Formula, Method, Interfacial energy σ [J m-2]
TaC contact on In2AsP(110), r²SCAN, 1.26